First-principles data

LDA run on D022 ZrAl3(100) (No. 139), 5.9 Å film finished: surface energy = 2.01 J/m2